Q: What does DFT-r2SCAN give for K2MoOF5 (I4mm)?
A: The magnetic moment is 0.11 μB/atom.

Task: estimate the DFT-PBEsol result for the (010) surface of Sc4NS (C2/m) (5.0 Å film).
Answer: density of states within about 0.2 eV of the Fermi level 1.281 states/eV per atom

Task: estimate the MS-B86bl result for antimony substituting for germanium in Sn2GeSi2 (C2/m) (1 in 6) (remark: doubtful).
Answer: density of states within about 0.4 eV of the Fermi level 0.294 states/eV per atom

Task: estimate the DFT-HSE06 result for HgMnTe2 (11-20) (R-3m) (3.8 Å film).
Answer: largest spin moment on one atom 4.590 μB

Task: estimate the r²SCAN+SOC result for the neutral helium interstitial in GaPt6Ti (P4/mmm) (32-atom cell).
Answer: density of states within about 0.4 eV of the Fermi level 0.445 states/eV per atom

Q: What does HSEsol give for ZnNi4O5 (001) (Immm) (14.6 Å film) (remark: not the ground state)?
A: The largest spin moment on one atom is 1.746 μB.

Task: estimate the DFT-r2SCAN result for Ir3Fe2 (10-11) (R-3m) (9.2 Å film).
Answer: work function 4.92 eV

Q: What does DFT-r2SCAN give for pyrite-type platinum dioxide (001) (9.8 Å film)?
A: The electron affinity is 6.53 eV.

Task: estimate the DFT-HSE06 result for PdBaP (P63/mmc).
Answer: calculated band gap 0.00 eV

Q: What does DFT-PBEsol give for Cd3Zn4MgS2Se2Te4 (P1)?
A: The volume is 26.6 Å³/atom.

Task: estimate the SevenNet-0 (machine-learned potential) result for AlCa2Sr (P4/mmm).
Answer: bulk modulus 16 GPa

Task: estimate the OFR2 result for TaV3CrRh (Pm).
Answer: calculated band gap 0.00 eV

Task: estimate the DFT-PBEsol result for Heusler SnCo2Ti (110) (Fm-3m) (8.5 Å film).
Answer: work function 4.33 eV

Task: estimate the Stillinger-Weber (force field) result for Zn4Hg8Se6TeS5 (Cm).
Answer: bulk modulus 64 GPa

Task: estimate the LDA+SOC result for a (101) film of IrTa (about 11 Å thick ({210} on the underlying cubic axes)).
Answer: density of states within about 0.2 eV of the Fermi level 0.886 states/eV per atom

Q: What does DFT-HSE06 give for Ga4In3Sb7 (P1)?
A: The calculated widest gap near the Fermi level is 0.512 eV and the calculated gap between filled and empty levels is 0.512 eV.